Relaxed structures from a DFT study of a Ga vacancy near the interface of pseudomorphic Al0.25Ga0.75N on GaN(0001)

They can include metastable forms and reference structures, such as a clean host or a free molecule. Learned potentials proposed many of the starting structures, and made any amorphous part.

A periodic cell (Al20Ga139N160, charge +3), relaxed in r2SCAN:
319
Lattice="12.7344 0 0 0 11.0283 0 0 0 25.7721" pbc="T T T"
N 0.001 1.846 0.719
N 3.186 1.845 0.674
N 6.368 1.848 0.721
N 9.55 1.845 0.674
N 1.592 4.6 0.72
N 4.779 4.601 0.719
N 7.957 4.6 0.721
N 11.144 4.6 0.718
N 0 7.358 0.674
N 3.186 7.36 0.72
N 6.368 7.358 0.674
N 9.55 7.36 0.719
N 1.594 10.114 0.72
N 4.775 10.116 0.72
N 7.961 10.116 0.718
N 11.141 10.114 0.719
Ga 1.598 0.928 1.343
Ga 4.771 0.928 1.345
Ga 7.964 0.928 1.346
Ga 11.137 0.927 1.343
Ga 3.185 3.676 1.345
Ga 9.551 3.676 1.345
Ga 1.587 6.442 1.343
Ga 4.781 6.442 1.346
Ga 7.954 6.442 1.346
Ga 11.148 6.442 1.343
Ga 0 9.19 1.344
Ga 6.368 9.19 1.343
Ga 0.001 3.682 1.354
Ga 6.368 3.683 1.359
Ga 3.184 9.196 1.355
Ga 9.551 9.196 1.355
N 1.593 0.92 3.299
N 4.774 0.92 3.305
N 7.958 0.919 3.305
N 11.139 0.919 3.299
N 3.184 3.675 3.304
N 6.366 3.676 3.315
N 9.549 3.675 3.303
N 12.733 3.676 3.305
N 1.588 6.435 3.3
N 4.776 6.433 3.305
N 7.956 6.433 3.304
N 11.143 6.435 3.299
N 3.183 9.19 3.308
N 6.366 9.187 3.301
N 9.549 9.189 3.307
N 12.732 9.188 3.3
Ga 3.181 1.837 3.93
Ga 6.366 1.836 3.933
Ga 9.552 1.836 3.93
Ga 12.732 1.837 3.927
Ga 1.59 4.596 3.927
Ga 4.774 4.596 3.935
Ga 7.959 4.595 3.934
Ga 11.142 4.597 3.928
Ga 3.18 7.351 3.929
Ga 6.366 7.352 3.933
Ga 9.551 7.351 3.929
Ga 12.732 7.352 3.934
Ga 1.588 10.109 3.928
Ga 4.775 10.107 3.929
Ga 7.958 10.106 3.931
Ga 11.141 10.108 3.93
N 3.179 1.831 5.893
N 6.365 1.832 5.905
N 9.551 1.829 5.891
N 12.73 1.832 5.888
N 1.588 4.59 5.89
N 4.774 4.59 5.908
N 7.956 4.589 5.905
N 11.142 4.592 5.89
N 3.179 7.346 5.894
N 6.365 7.347 5.897
N 9.548 7.345 5.892
N 12.729 7.345 5.895
N 1.587 10.103 5.89
N 4.774 10.1 5.894
N 7.957 10.097 5.896
N 11.138 10.1 5.892
Ga 1.583 0.911 6.512
Ga 4.766 0.907 6.505
Ga 7.964 0.905 6.505
Ga 11.143 0.908 6.513
Ga 3.172 3.668 6.506
Ga 6.366 3.67 6.516
Ga 9.558 3.666 6.505
Ga 12.73 3.668 6.512
Ga 1.585 6.427 6.514
Ga 4.771 6.436 6.512
Ga 7.959 6.433 6.511
Ga 11.137 6.427 6.521
Ga 3.176 9.185 6.512
Ga 6.365 9.182 6.52
Ga 9.551 9.178 6.521
Ga 12.73 9.183 6.516
N 1.585 0.909 8.477
N 4.763 0.899 8.479
N 7.964 0.894 8.476
N 11.141 0.9 8.476
N 3.171 3.664 8.48
N 6.366 3.663 8.532
N 9.56 3.657 8.47
N 12.73 3.662 8.478
N 1.582 6.423 8.48
N 4.771 6.436 8.491
N 7.955 6.426 8.486
N 11.129 6.423 8.489
N 3.174 9.182 8.482
N 6.364 9.171 8.494
N 9.548 9.165 8.496
N 12.728 9.178 8.481
Ga 6.366 1.782 9.046
Ga 3.169 1.823 9.092
Ga 9.558 1.821 9.097
Ga 12.726 1.825 9.102
Ga 1.575 4.588 9.098
Ga 4.738 4.604 9.052
Ga 8.002 4.596 9.059
Ga 11.145 4.584 9.108
Ga 3.164 7.348 9.097
Ga 6.371 7.338 9.116
Ga 9.544 7.332 9.128
Ga 12.723 7.343 9.103
Ga 1.578 10.102 9.099
Ga 4.767 10.087 9.097
Ga 7.961 10.086 9.103
Ga 11.14 10.095 9.108
N 9.549 1.812 11.048
N 3.179 1.827 11.064
N 6.366 1.796 11.078
N 12.725 1.82 11.069
N 1.59 4.586 11.067
N 4.76 4.595 11.087
N 7.984 4.565 11.074
N 11.138 4.584 11.06
N 3.171 7.342 11.069
N 6.378 7.319 11.112
N 9.509 7.299 11.128
N 12.719 7.339 11.068
N 1.578 10.102 11.067
N 4.776 10.091 11.072
N 7.954 10.085 11.075
N 11.13 10.082 11.076
Ga 6.373 3.656 11.273
Ga 1.577 0.909 11.695
Ga 4.752 0.897 11.671
Ga 7.989 0.892 11.672
Ga 11.136 0.897 11.701
Ga 3.16 3.656 11.674
Ga 12.722 3.661 11.683
Ga 1.572 6.424 11.689
Ga 4.757 6.447 11.684
Ga 7.935 6.354 11.742
Ga 11.139 6.406 11.706
Ga 3.165 9.187 11.671
Ga 6.368 9.177 11.692
Ga 9.546 9.157 11.692
Ga 12.726 9.173 11.699
Ga 9.579 3.634 11.761
N 4.745 0.946 13.65
N 8.015 0.905 13.649
N 3.197 3.641 13.649
N 9.644 3.566 13.634
N 0.016 3.666 13.636
N 3.167 9.211 13.63
N 1.629 0.944 13.663
N 11.116 0.886 13.669
N 1.551 6.448 13.662
N 11.166 6.431 13.678
N 4.775 6.491 13.662
N 0.001 9.139 13.667
N 9.537 9.125 13.653
N 6.367 9.154 13.668
N 7.857 6.287 13.883
Al 9.58 1.861 14.241
Ga 11.104 4.556 14.245
Al 3.171 1.842 14.277
Ga 12.722 1.831 14.268
Ga 1.54 4.604 14.28
Ga 9.599 7.316 14.346
Al 12.723 7.346 14.273
Ga 3.112 7.407 14.289
Al 6.281 7.408 14.324
Ga 1.567 10.126 14.282
Ga 4.745 10.082 14.284
Ga 7.989 10.056 14.295
Ga 11.147 10.082 14.279
Ga 6.396 1.504 14.355
Ga 4.491 4.783 14.373
N 7.487 5.066 14.508
N 7.616 4.939 15.775
N 9.555 1.84 16.153
N 0.002 1.894 16.232
N 3.179 1.866 16.16
N 6.38 1.913 16.192
N 1.57 4.605 16.231
N 4.758 4.622 16.226
N 11.201 4.608 16.227
N 0.001 7.364 16.166
N 3.172 7.422 16.236
N 6.32 7.441 16.188
N 1.617 10.112 16.235
N 4.733 10.139 16.231
N 7.991 10.123 16.244
N 11.119 10.099 16.236
N 9.582 7.435 16.27
Al 0.039 3.691 16.845
Al 6.303 3.706 16.752
Ga 1.59 0.934 16.855
Ga 7.994 0.941 16.876
Ga 11.179 0.901 16.854
Ga 4.732 0.951 16.87
Ga 9.829 3.537 16.912
Ga 3.144 3.673 16.88
Ga 1.58 6.462 16.866
Ga 4.756 6.508 16.892
Ga 11.17 6.46 16.88
Ga 7.951 6.621 16.852
Ga 0.007 9.192 16.859
Al 3.17 9.225 16.857
Al 9.568 9.237 16.87
Ga 6.349 9.262 16.881
N 6.395 3.721 18.626
N 0.006 3.698 18.728
N 3.189 9.218 18.735
N 9.55 9.219 18.744
N 1.63 0.961 18.799
N 4.752 0.974 18.796
N 7.992 0.966 18.799
N 11.113 0.96 18.797
N 3.192 3.661 18.806
N 9.554 3.661 18.777
N 1.563 6.474 18.806
N 4.807 6.48 18.81
N 7.925 6.476 18.765
N 11.181 6.475 18.814
N 0.003 9.173 18.805
N 6.367 9.186 18.811
Al 9.555 1.842 19.43
Ga 0.008 1.865 19.427
Al 3.183 1.86 19.427
Ga 6.375 1.885 19.404
Ga 1.59 4.618 19.434
Ga 4.792 4.617 19.408
Ga 7.952 4.624 19.397
Ga 11.176 4.628 19.44
Al 0.008 7.379 19.43
Ga 3.177 7.39 19.437
Al 6.364 7.383 19.422
Ga 9.561 7.387 19.428
Ga 1.599 10.129 19.429
Ga 4.768 10.134 19.436
Ga 7.966 10.128 19.439
Ga 11.145 10.125 19.434
N 3.188 1.856 21.299
N 6.372 1.906 21.345
N 9.555 1.859 21.296
N 4.821 4.592 21.348
N 7.93 4.594 21.335
N 0.004 7.37 21.305
N 6.374 7.372 21.293
N 0.004 1.893 21.368
N 1.564 4.594 21.372
N 11.178 4.592 21.37
N 3.188 7.41 21.374
N 9.551 7.407 21.365
N 1.628 10.109 21.371
N 4.746 10.114 21.373
N 7.994 10.114 21.374
N 11.113 10.109 21.373
Ga 1.603 0.94 21.991
Ga 4.774 0.947 21.986
Ga 7.966 0.946 21.987
Ga 11.141 0.94 21.991
Al 0.006 3.69 21.991
Ga 3.191 3.686 21.985
Al 6.373 3.697 21.981
Ga 9.552 3.687 21.986
Ga 1.588 6.455 21.994
Ga 4.787 6.454 21.983
Ga 7.955 6.454 21.985
Ga 11.153 6.458 21.991
Ga 0.004 9.2 21.992
Al 3.186 9.21 21.991
Ga 6.369 9.202 21.991
Al 9.553 9.21 21.989
N 1.63 0.953 23.935
N 4.747 0.955 23.93
N 7.994 0.954 23.93
N 11.109 0.953 23.934
N 3.189 3.65 23.929
N 9.55 3.65 23.928
N 0.002 3.689 23.872
N 6.372 3.691 23.863
N 1.56 6.466 23.937
N 4.813 6.464 23.928
N 7.926 6.463 23.928
N 11.178 6.466 23.933
N 0.002 9.163 23.936
N 3.187 9.204 23.873
N 6.369 9.162 23.934
N 9.552 9.202 23.871
Ga 0.002 1.855 24.546
Ga 6.37 1.858 24.546
Ga 1.592 4.604 24.545
Ga 4.784 4.605 24.544
Ga 7.957 4.605 24.547
Ga 11.148 4.605 24.544
Ga 3.187 7.369 24.545
Ga 9.552 7.369 24.545
Ga 1.598 10.119 24.547
Ga 4.774 10.121 24.545
Ga 7.965 10.12 24.544
Ga 11.14 10.118 24.545
Al 3.188 1.851 24.551
Al 9.552 1.851 24.552
Al 0.002 7.364 24.553
Al 6.369 7.363 24.551

A periodic cell (Al20Ga139N160, charge +1, net moment 2 μB), relaxed in r2SCAN:
319
Lattice="12.7344 0 0 0 11.0283 0 0 0 25.7721" pbc="T T T"
N 0.001 1.839 0.716
N 3.186 1.837 0.667
N 6.369 1.84 0.713
N 9.551 1.838 0.669
N 1.592 4.592 0.714
N 4.78 4.593 0.712
N 7.959 4.593 0.714
N 11.145 4.593 0.715
N 0.001 7.35 0.67
N 3.187 7.352 0.712
N 6.369 7.351 0.666
N 9.552 7.353 0.715
N 1.595 10.107 0.715
N 4.777 10.108 0.711
N 7.962 10.108 0.713
N 11.141 10.107 0.716
Ga 1.598 0.922 1.341
Ga 4.772 0.922 1.34
Ga 7.965 0.922 1.342
Ga 11.137 0.922 1.343
Ga 3.185 3.67 1.341
Ga 9.551 3.669 1.343
Ga 1.588 6.435 1.34
Ga 4.782 6.435 1.34
Ga 7.954 6.435 1.343
Ga 11.148 6.435 1.344
Ga 0 9.183 1.341
Ga 3.185 9.189 1.35
Ga 6.368 9.183 1.34
Ga 0 3.676 1.354
Ga 6.368 3.675 1.354
Ga 9.55 9.189 1.355
N 1.584 0.924 3.299
N 4.766 0.923 3.298
N 7.954 0.924 3.3
N 11.13 0.924 3.302
N 3.175 3.677 3.299
N 6.36 3.678 3.307
N 9.541 3.676 3.301
N 12.724 3.679 3.308
N 1.581 6.436 3.298
N 4.771 6.436 3.298
N 7.95 6.436 3.3
N 11.135 6.436 3.302
N 3.176 9.193 3.303
N 6.361 9.19 3.299
N 9.542 9.192 3.309
N 12.725 9.191 3.299
Ga 3.175 1.841 3.938
Ga 6.359 1.84 3.938
Ga 9.541 1.843 3.945
Ga 12.724 1.841 3.938
Ga 1.582 4.598 3.936
Ga 4.766 4.598 3.935
Ga 7.951 4.598 3.939
Ga 11.13 4.598 3.94
Ga 3.175 7.354 3.932
Ga 6.36 7.354 3.94
Ga 9.541 7.354 3.94
Ga 12.724 7.355 3.939
Ga 1.582 10.112 3.932
Ga 4.768 10.113 3.932
Ga 7.95 10.115 3.937
Ga 11.134 10.114 3.937
N 3.166 1.843 5.896
N 6.352 1.844 5.899
N 9.531 1.85 5.906
N 12.713 1.845 5.899
N 1.57 4.599 5.896
N 4.758 4.599 5.894
N 7.941 4.601 5.899
N 11.119 4.599 5.902
N 3.167 7.356 5.89
N 6.353 7.357 5.899
N 9.533 7.357 5.902
N 12.715 7.358 5.897
N 1.574 10.115 5.891
N 4.76 10.116 5.891
N 7.944 10.121 5.897
N 11.125 10.12 5.897
Ga 1.571 0.924 6.524
Ga 4.759 0.926 6.527
Ga 7.942 0.929 6.54
Ga 11.12 0.929 6.537
Ga 3.163 3.683 6.526
Ga 6.349 3.683 6.53
Ga 9.527 3.686 6.545
Ga 12.71 3.684 6.535
Ga 1.573 6.439 6.525
Ga 4.757 6.437 6.524
Ga 7.942 6.435 6.537
Ga 11.125 6.436 6.534
Ga 3.166 9.196 6.521
Ga 6.351 9.199 6.522
Ga 9.534 9.198 6.528
Ga 12.716 9.198 6.526
N 1.56 0.927 8.483
N 4.753 0.93 8.488
N 7.936 0.938 8.508
N 11.106 0.938 8.503
N 3.153 3.685 8.487
N 6.339 3.685 8.496
N 9.508 3.695 8.516
N 12.693 3.689 8.503
N 1.566 6.442 8.483
N 4.75 6.436 8.483
N 7.935 6.432 8.504
N 11.119 6.434 8.497
N 3.159 9.198 8.48
N 6.347 9.203 8.479
N 9.527 9.202 8.489
N 12.707 9.201 8.485
Ga 3.153 1.844 9.108
Ga 12.707 1.846 9.124
Ga 6.337 1.853 9.131
Ga 9.522 1.864 9.15
Ga 1.56 4.606 9.115
Ga 4.747 4.599 9.12
Ga 11.1 4.604 9.148
Ga 3.159 7.358 9.11
Ga 6.339 7.365 9.105
Ga 9.53 7.363 9.116
Ga 12.71 7.363 9.115
Ga 1.567 10.117 9.113
Ga 4.752 10.117 9.109
Ga 7.935 10.121 9.12
Ga 11.119 10.124 9.121
Ga 7.911 4.6 9.157
N 3.146 1.842 11.061
N 12.702 1.849 11.085
N 6.329 1.852 11.101
N 9.513 1.894 11.136
N 1.545 4.606 11.076
N 4.731 4.597 11.086
N 11.067 4.6 11.137
N 3.157 7.354 11.07
N 6.333 7.37 11.053
N 9.532 7.365 11.069
N 12.708 7.364 11.073
N 1.566 10.117 11.073
N 4.749 10.115 11.066
N 7.932 10.129 11.082
N 11.119 10.138 11.082
N 7.868 4.6 11.164
Ga 1.56 0.924 11.708
Ga 4.729 0.917 11.696
Ga 7.928 0.934 11.719
Ga 11.11 0.945 11.727
Ga 3.132 3.675 11.698
Ga 12.692 3.685 11.71
Ga 1.565 6.444 11.706
Ga 4.754 6.443 11.692
Ga 7.924 6.463 11.702
Ga 11.119 6.456 11.717
Ga 3.159 9.193 11.693
Ga 6.339 9.2 11.703
Ga 9.529 9.208 11.699
Ga 12.709 9.204 11.708
Ga 6.277 3.666 11.824
Ga 9.454 3.728 11.789
N 7.932 6.713 13.594
N 3.175 9.176 13.643
N 9.548 9.245 13.648
N 1.593 0.936 13.67
N 4.704 0.935 13.654
N 7.944 0.984 13.681
N 11.072 0.991 13.69
N 3.156 3.632 13.656
N 12.701 3.687 13.661
N 4.816 6.411 13.652
N 1.553 6.454 13.667
N 11.174 6.472 13.68
N 6.337 9.177 13.665
N 12.72 9.172 13.671
N 9.396 3.735 13.955
Ga 6.3 1.899 14.218
Ga 4.829 4.517 14.194
Al 3.153 1.834 14.262
Ga 12.72 1.847 14.303
Ga 1.589 4.604 14.286
Ga 11.178 4.656 14.347
Ga 3.185 7.331 14.277
Al 0.007 7.372 14.276
Al 6.332 7.369 14.267
Ga 9.574 7.397 14.283
Ga 1.587 10.106 14.286
Ga 4.753 10.114 14.282
Ga 7.93 10.121 14.283
Ga 11.14 10.14 14.292
Al 9.502 1.817 14.351
N 8.38 4.546 14.57
N 8.125 4.474 15.987
N 6.39 7.327 16.15
N 3.198 1.828 16.153
N 9.582 1.786 16.215
N 6.386 1.864 16.18
N 1.603 4.571 16.238
N 4.875 4.554 16.165
N 0.027 7.346 16.168
N 3.21 7.373 16.23
N 9.589 7.386 16.231
N 1.642 10.082 16.24
N 4.76 10.081 16.235
N 8 10.078 16.234
N 11.135 10.078 16.244
N 0.019 1.867 16.255
N 11.237 4.579 16.275
Al 6.415 3.644 16.749
Ga 4.781 0.914 16.828
Ga 7.971 0.899 16.849
Ga 3.229 3.657 16.82
Ga 1.612 6.43 16.849
Ga 4.805 6.413 16.817
Ga 7.999 6.437 16.77
Al 3.201 9.178 16.84
Ga 6.381 9.17 16.842
Al 9.569 9.189 16.843
Ga 1.619 0.911 16.851
Ga 11.178 0.888 16.875
Ga 9.677 3.599 16.874
Al 0.058 3.665 16.863
Ga 11.184 6.444 16.868
Ga 0.024 9.174 16.854
N 6.431 3.679 18.644
N 0.037 3.665 18.745
N 7.955 6.417 18.731
N 3.207 9.18 18.727
N 9.569 9.18 18.729
N 1.652 0.929 18.802
N 4.773 0.935 18.781
N 8.009 0.926 18.795
N 11.139 0.923 18.819
N 3.227 3.631 18.776
N 9.587 3.624 18.799
N 1.584 6.444 18.801
N 4.833 6.434 18.77
N 11.202 6.446 18.811
N 0.023 9.143 18.805
N 6.389 9.136 18.79
Ga 0.03 1.833 19.424
Al 3.213 1.831 19.398
Ga 6.394 1.846 19.388
Al 9.574 1.818 19.413
Ga 1.627 4.584 19.41
Ga 4.827 4.579 19.379
Ga 7.989 4.58 19.399
Ga 11.189 4.587 19.421
Al 0.029 7.346 19.417
Ga 3.212 7.348 19.403
Al 6.393 7.33 19.377
Ga 9.57 7.346 19.397
Ga 1.622 10.096 19.413
Ga 4.793 10.098 19.402
Ga 7.982 10.092 19.41
Ga 11.159 10.089 19.422
N 3.205 1.832 21.285
N 9.568 1.83 21.294
N 6.386 1.877 21.343
N 4.838 4.565 21.337
N 7.947 4.567 21.347
N 0.021 7.345 21.3
N 6.392 7.339 21.267
N 0.02 1.868 21.373
N 1.585 4.568 21.362
N 11.196 4.568 21.368
N 3.208 7.381 21.357
N 9.563 7.38 21.352
N 1.644 10.083 21.366
N 4.762 10.084 21.355
N 8.008 10.083 21.36
N 11.126 10.079 21.371
Ga 1.621 0.916 21.975
Ga 4.789 0.918 21.965
Ga 7.979 0.917 21.969
Ga 11.154 0.914 21.978
Al 0.023 3.669 21.977
Ga 3.21 3.661 21.966
Al 6.388 3.67 21.968
Ga 9.57 3.66 21.974
Ga 1.608 6.43 21.974
Ga 4.806 6.426 21.96
Ga 7.969 6.428 21.97
Ga 11.166 6.432 21.974
Ga 0.019 9.175 21.98
Al 3.203 9.183 21.97
Ga 6.384 9.17 21.964
Al 9.564 9.181 21.973
N 1.639 0.935 23.928
N 4.753 0.935 23.92
N 8.002 0.935 23.923
N 11.117 0.935 23.93
N 3.199 3.632 23.921
N 9.561 3.632 23.926
N 0.012 3.673 23.866
N 6.38 3.672 23.858
N 1.569 6.449 23.927
N 4.823 6.447 23.916
N 7.934 6.447 23.922
N 11.186 6.45 23.927
N 0.011 9.146 23.932
N 6.377 9.142 23.919
N 3.195 9.185 23.861
N 9.559 9.184 23.863
Ga 0.01 1.839 24.536
Al 3.196 1.835 24.541
Ga 6.377 1.839 24.533
Al 9.559 1.834 24.543
Ga 1.601 4.589 24.534
Ga 4.792 4.589 24.532
Ga 7.965 4.589 24.535
Ga 11.157 4.589 24.535
Al 0.01 7.348 24.544
Al 6.377 7.347 24.54
Ga 3.196 7.352 24.531
Ga 9.559 7.352 24.536
Ga 1.607 10.103 24.535
Ga 4.783 10.103 24.53
Ga 7.971 10.102 24.532
Ga 11.147 10.102 24.536

A periodic cell (Al20Ga139N160, charge -3), relaxed in r2SCAN:
319
Lattice="12.7344 0 0 0 11.0283 0 0 0 25.7721" pbc="T T T"
N 3.18 1.837 0.663
N 6.364 1.84 0.703
N 9.549 1.838 0.657
N 12.732 1.839 0.708
N 1.588 4.594 0.708
N 4.775 4.593 0.703
N 7.955 4.593 0.699
N 11.142 4.593 0.703
N 3.181 7.354 0.709
N 6.365 7.351 0.657
N 9.548 7.353 0.702
N 12.732 7.352 0.663
N 1.591 10.108 0.709
N 4.771 10.107 0.708
N 7.958 10.107 0.707
N 11.139 10.107 0.707
Ga 1.594 0.921 1.335
Ga 4.769 0.922 1.331
Ga 7.962 0.922 1.328
Ga 11.134 0.922 1.331
Ga 3.182 3.67 1.332
Ga 6.366 3.676 1.339
Ga 9.547 3.67 1.327
Ga 12.731 3.676 1.343
Ga 1.584 6.435 1.333
Ga 4.779 6.435 1.329
Ga 7.952 6.434 1.327
Ga 11.144 6.434 1.329
Ga 3.181 9.19 1.346
Ga 6.365 9.182 1.33
Ga 9.548 9.188 1.342
Ga 12.732 9.184 1.334
N 1.592 0.919 3.288
N 4.771 0.919 3.285
N 7.959 0.92 3.282
N 11.139 0.919 3.285
N 3.182 3.673 3.286
N 6.365 3.675 3.289
N 9.549 3.673 3.281
N 12.733 3.675 3.293
N 1.588 6.434 3.287
N 4.775 6.434 3.284
N 7.955 6.434 3.281
N 11.143 6.434 3.283
N 3.181 9.19 3.295
N 6.365 9.187 3.284
N 9.549 9.19 3.291
N 12.733 9.188 3.288
Ga 3.182 1.838 3.937
Ga 6.366 1.837 3.931
Ga 9.549 1.838 3.934
Ga 12.732 1.837 3.933
Ga 1.591 4.595 3.933
Ga 4.774 4.595 3.931
Ga 7.958 4.595 3.928
Ga 11.139 4.595 3.93
Ga 3.182 7.351 3.933
Ga 6.366 7.351 3.933
Ga 9.549 7.35 3.93
Ga 12.732 7.352 3.936
Ga 1.589 10.11 3.936
Ga 4.775 10.109 3.933
Ga 7.957 10.109 3.929
Ga 11.141 10.109 3.933
N 0 1.837 5.88
N 3.182 1.838 5.882
N 6.366 1.837 5.876
N 9.55 1.837 5.878
N 1.591 4.595 5.88
N 4.774 4.594 5.876
N 7.958 4.595 5.872
N 11.142 4.594 5.876
N 0 7.353 5.881
N 3.182 7.353 5.879
N 6.366 7.352 5.877
N 9.55 7.352 5.875
N 1.591 10.11 5.884
N 4.774 10.109 5.88
N 7.958 10.108 5.875
N 11.142 10.109 5.879
Ga 1.59 0.92 6.538
Ga 4.776 0.919 6.535
Ga 7.957 0.917 6.531
Ga 11.141 0.919 6.534
Ga 3.183 3.677 6.534
Ga 6.368 3.676 6.533
Ga 9.548 3.676 6.532
Ga 12.733 3.676 6.534
Ga 1.591 6.433 6.534
Ga 4.774 6.433 6.53
Ga 7.958 6.431 6.532
Ga 11.14 6.433 6.53
Ga 3.184 9.19 6.536
Ga 6.367 9.19 6.533
Ga 9.548 9.19 6.533
Ga 12.732 9.191 6.536
N 1.591 0.921 8.481
N 4.774 0.919 8.474
N 7.958 0.915 8.466
N 11.144 0.918 8.473
N 0.001 3.676 8.475
N 3.183 3.676 8.473
N 6.368 3.676 8.469
N 9.55 3.676 8.466
N 1.592 6.433 8.476
N 4.772 6.434 8.465
N 7.959 6.432 8.466
N 11.143 6.434 8.465
N -0.001 9.191 8.478
N 3.183 9.191 8.48
N 6.366 9.192 8.471
N 9.55 9.191 8.473
Ga 3.187 1.841 9.137
Ga 6.371 1.839 9.136
Ga 9.546 1.84 9.133
Ga 12.73 1.84 9.139
Ga 1.593 4.594 9.138
Ga 4.779 4.597 9.135
Ga 7.961 4.596 9.15
Ga 11.136 4.596 9.135
Ga 3.187 7.349 9.134
Ga 6.368 7.349 9.132
Ga 9.548 7.348 9.135
Ga 12.731 7.35 9.131
Ga 1.59 10.111 9.136
Ga 4.78 10.112 9.139
Ga 7.957 10.109 9.139
Ga 11.139 10.111 9.137
N 3.187 1.843 11.075
N 6.373 1.827 11.06
N 9.546 1.828 11.053
N 12.731 1.839 11.08
N 1.596 4.596 11.076
N 4.772 4.604 11.059
N 7.964 4.597 11.067
N 11.144 4.604 11.057
N 9.56 7.348 11.057
N 0.004 7.355 11.069
N 3.18 7.353 11.075
N 6.358 7.351 11.051
N 1.589 10.117 11.079
N 4.778 10.114 11.077
N 7.956 10.1 11.078
N 11.145 10.111 11.076
Ga 1.594 0.931 11.732
Ga 4.79 0.931 11.745
Ga 7.961 0.921 11.731
Ga 11.125 0.929 11.741
Ga 3.201 3.686 11.745
Ga 12.719 3.687 11.73
Ga 1.59 6.433 11.727
Ga 4.787 6.43 11.728
Ga 11.135 6.429 11.728
Ga 3.188 9.193 11.718
Ga 6.369 9.171 11.741
Ga 9.548 9.172 11.73
Ga 12.73 9.189 11.728
Ga 6.386 3.684 11.776
Ga 9.536 3.68 11.794
Ga 7.958 6.417 11.793
N 9.72 3.532 13.626
N 6.233 3.595 13.612
N 7.92 6.651 13.626
N 1.622 0.94 13.685
N 4.724 0.917 13.688
N 7.993 0.922 13.679
N 11.136 0.9 13.688
N 0.028 3.691 13.662
N 3.162 3.654 13.689
N 1.561 6.456 13.681
N 4.797 6.461 13.677
N 11.183 6.456 13.675
N 0.012 9.145 13.681
N 3.171 9.185 13.659
N 6.333 9.184 13.688
N 9.577 9.21 13.664
Al 3.192 1.854 14.276
Ga 6.385 1.885 14.285
Al 9.556 1.86 14.268
Ga 12.721 1.856 14.283
Ga 1.595 4.596 14.296
Ga 4.833 4.584 14.287
Ga 11.093 4.579 14.277
Ga 3.19 7.346 14.293
Al 6.392 7.345 14.27
Ga 9.513 7.321 14.277
Al 12.728 7.343 14.281
Ga 1.591 10.113 14.292
Ga 4.763 10.118 14.297
Ga 7.959 10.099 14.282
Ga 11.15 10.101 14.298
N 3.18 1.841 16.181
N 9.556 1.821 16.179
N 0.002 7.352 16.182
N 6.355 7.364 16.18
N 0 1.876 16.255
N 6.362 1.862 16.262
N 1.56 4.58 16.263
N 4.796 4.58 16.263
N 11.184 4.58 16.253
N 3.18 7.388 16.259
N 9.559 7.396 16.254
N 1.621 10.092 16.257
N 4.733 10.091 16.265
N 7.988 10.088 16.256
N 11.118 10.088 16.264
N 7.923 4.574 16.538
Ga 1.595 0.928 16.841
Ga 4.774 0.926 16.841
Ga 7.964 0.929 16.835
Ga 11.13 0.925 16.841
Ga 3.189 3.677 16.842
Al 6.386 3.686 16.83
Ga 9.521 3.685 16.791
Al 12.726 3.682 16.839
Ga 1.584 6.435 16.846
Ga 4.792 6.431 16.84
Ga 7.954 6.403 16.792
Ga 11.133 6.428 16.835
Al 3.182 9.188 16.846
Ga 6.366 9.179 16.84
Al 9.548 9.183 16.837
Ga 12.732 9.179 16.847
N 0.002 3.674 18.744
N 3.176 9.186 18.747
N 9.552 9.196 18.744
N 1.621 0.935 18.814
N 4.729 0.929 18.817
N 7.989 0.936 18.817
N 11.114 0.93 18.817
N 3.17 3.636 18.818
N 6.316 3.647 18.77
N 9.584 3.615 18.829
N 1.555 6.451 18.818
N 4.803 6.452 18.819
N 7.922 6.494 18.829
N 11.175 6.452 18.815
N 0 9.148 18.818
N 6.358 9.159 18.817
Ga 7.95 4.59 19.268
Al 3.18 1.838 19.402
Ga 6.358 1.838 19.403
Al 9.552 1.838 19.401
Ga 12.729 1.845 19.399
Ga 1.581 4.589 19.401
Ga 4.771 4.587 19.405
Ga 11.14 4.586 19.396
Al 12.728 7.347 19.403
Ga 3.183 7.353 19.402
Al 6.369 7.355 19.402
Ga 9.542 7.357 19.395
Ga 1.593 10.105 19.403
Ga 4.765 10.105 19.4
Ga 7.961 10.107 19.396
Ga 11.135 10.104 19.4
N 3.179 1.837 21.303
N 9.549 1.827 21.306
N 7.921 4.573 21.329
N -0.001 7.352 21.303
N 6.356 7.355 21.306
N 6.362 1.866 21.379
N 12.732 1.875 21.373
N 1.554 4.575 21.375
N 4.797 4.578 21.381
N 11.178 4.577 21.376
N 3.177 7.39 21.375
N 9.553 7.392 21.376
N 1.621 10.09 21.374
N 4.736 10.088 21.375
N 7.989 10.085 21.372
N 11.108 10.088 21.374
Al 6.373 3.679 21.939
Ga 9.535 3.674 21.931
Ga 7.95 6.421 21.931
Ga 1.594 0.923 21.963
Ga 4.766 0.92 21.963
Ga 7.962 0.918 21.96
Ga 11.133 0.921 21.961
Ga 3.179 3.669 21.964
Al 12.729 3.676 21.965
Ga 1.582 6.435 21.963
Ga 4.777 6.436 21.962
Ga 11.144 6.435 21.959
Al 3.18 9.189 21.966
Ga 6.364 9.181 21.961
Al 9.547 9.187 21.963
Ga 12.73 9.181 21.962
N 1.624 0.938 23.929
N 4.735 0.937 23.93
N 7.991 0.937 23.929
N 11.106 0.937 23.929
N 3.179 3.633 23.931
N 9.547 3.635 23.914
N 6.365 3.675 23.852
N 12.732 3.674 23.866
N 1.554 6.452 23.93
N 4.806 6.453 23.93
N 7.92 6.451 23.914
N 11.176 6.453 23.928
N 12.732 9.148 23.929
N 3.18 9.189 23.866
N 6.364 9.15 23.929
N 9.548 9.191 23.865
Al 3.18 1.837 24.534
Ga 6.365 1.844 24.515
Al 9.548 1.84 24.525
Ga 12.731 1.841 24.523
Ga 1.585 4.592 24.524
Ga 4.779 4.59 24.516
Ga 7.953 4.592 24.509
Ga 11.139 4.59 24.514
Al 6.367 7.349 24.525
Ga 3.181 7.354 24.524
Ga 9.545 7.353 24.514
Al 12.731 7.35 24.533
Ga 1.592 10.106 24.524
Ga 4.769 10.106 24.523
Ga 7.96 10.107 24.522
Ga 11.136 10.106 24.523
